* Cd2Sn2As2BiSb (space group C2): HSE06 hybrid DFT enthalpy of formation -0.09 eV/atom
* Pd7In (space group I4/mmm), +3% uniaxial deformation along [100], cell otherwise fixed: rev-vdW-DF2 density of states N(E) averaged over approximately EF ± 0.2 eV 1.331 states/eV per atom
* Ba3MgO (space group Pm-3m), biaxial ε∥ = +1%, (001) plane: SOGGA (remark: without LO-TO splitting) highest-frequency Γ mode without LO–TO splitting 143 cm⁻¹
* ordered Zn0.4Cd0.6Te (space group I-4m2): r2SCAN meta-GGA cell volume per atom 32.5 Å3/atom
* ordered Mg0.5Zn0.5Se (space group R-3m), biaxial ε∥ = -1%, (0001) plane: DFT (PBEsol) elastic strain energy 1.931 meV atom⁻¹, mean in-plane stress σ∥ (positive = tensile) -1.542 GPa
* TiNbPtAl3 (space group Amm2): HSE06 hybrid DFT (remark: without LO-TO splitting) highest-frequency Γ mode without LO–TO splitting 370 cm⁻¹
* Mg4IrPdIn2 (space group P-6m2): MACE-MPA-0 (machine-learned potential) wavenumber of the lowest-lying optical phonon at the Brillouin zone centre (negative if imaginary) 51.96 cm⁻¹
* K2LiAs (space group R3m): DFT (PBEsol) (remark: doubtful) cell length c 17.73 angstrom
* CuSn (space group P6/mmm): r2SCAN meta-GGA density of states N(E) averaged over approximately EF ± 0.2 eV 0.388 states/eV per atom
* GaIn4N5 (space group Imm2): Hartree-Fock cell volume per atom 14.6 Å3/atom
* Li2AlCoO4 (space group P2/m): N12 transverse acoustic velocity vT in polycrystalline form 4.994 km s⁻¹, Debye temperature from elastic constants 829.1 K
* Ta4CoSi (space group I422): WC density of states N(E) averaged over approximately EF ± 0.2 eV 0.896 states/eV per atom
* Ru2AuAl3 (space group Cmmm): HSE06 hybrid DFT cell volume per atom 13.8 Å3/atom
* Hg3Zn2S4Te (space group R3m): DFT (PBEsol) wavenumber of the lowest-lying optical phonon at the Brillouin zone centre (negative if imaginary) 20.67 cm⁻¹
* Li2O (lithia) (space group P4_2/mnm), biaxial ε∥ = +1%, (001) plane: HSEsol theoretical Eg^dir 4.925 eV
* InHgBi2P2 (space group Pm): HSE06 hybrid DFT theoretical band gap 0.00 eV
* Cs2MoOF5 (space group I4mm): HSE06 hybrid DFT cell volume per atom 22.3 Å3/atom
* Ti3Zn2Ga (space group Cmmm): HSE06 hybrid DFT (remark: without LO-TO splitting) highest-frequency Γ mode without LO–TO splitting 280 cm⁻¹
* Cd3ZnS4 (space group P-43m): DFT (PBEsol) wavenumber of the lowest-lying optical phonon at the Brillouin zone centre (negative if imaginary) 54.35 cm⁻¹, average lattice thermal conductivity at 300 K 10.79 W/m·K, orientation-averaged phonon thermal conductivity at 300 K for isotopically pure material 11.38 W/m·K
* ordered Mg0.4Cd0.6S (space group R3m): r2SCAN meta-GGA wavenumber of the lowest-lying optical phonon at the Brillouin zone centre (negative if imaginary) 31.49 cm⁻¹, mean electronic dielectric constant ε∞ 4.707, n∞ (orientational average) 2.170, double refraction (ne − no) -0.013
* PtS (platinum monosulfide) (space group P4_2/mmc): DFT (PBEsol) theoretical band gap 0.52 eV; vs lab value: band gap = 0.64 eV (thermal gap)
* BaSnF4 (barium tetrafluorostannate) (space group Amm2), same cell size and shape as BaGeF4: r2SCAN meta-GGA εs 9.2
* stannite Ag2CdGeSe4: HISS theoretical Eg^dir 1.230 eV
* ordered SnS1.5Se0.5 (space group Ima2): r2SCAN meta-GGA distance from sulfur to the furthest atom in its first coordination sphere 2.596 angstrom
* MgLu2HfO6 (space group R-3): DFT (PBEsol) polycrystalline shear modulus in the Voigt-Reuss-Hill approximation 70.08 GPa, Young's modulus (Voigt–Reuss–Hill average) 174.5 GPa, single-crystal elastic constant C11 325.5 GPa, single-crystal elastic constant C12 118.3 GPa, single-crystal elastic constant C13 39.61 GPa, single-crystal elastic constant C33 125.6 GPa
* CuZn2AlTe4 (space group I-42m): r2SCAN meta-GGA average electron effective mass 0.13 m_e
* BaIrGe2 (space group R-3m): OFR2 cell volume per atom 22.5 Å3/atom
* CsAgSi2 (space group P4_2/mmc): r2SCAN+D3(BJ) enthalpy of formation 0.57 eV/atom
* Au3Cu (space group Pm-3m), +3.6% shear strain between [110] and [001]: DFT (PBEsol) (remark: without LO-TO splitting) highest-frequency Γ mode without LO–TO splitting 174 cm⁻¹
* ordered TiSe1.25Te0.75 (space group P3m1), same cell size and shape as Mo4Se5Te3: r2SCAN+rVV10 mean NN distance 2.601 angstrom, average distance from the Ti site to its 6 nearest neighbors 2.614 angstrom
* Pb3MgPtTe5 (space group R3m): rev-vdW-DF2 density of states N(E) averaged over approximately EF ± 0.2 eV 0.392 states/eV per atom
* ordered PbGe0.5Sn0.5 (space group P3m1), biaxial ε∥ = -2.4%, (0001) plane: r2SCAN-L theoretical band gap 0.00 eV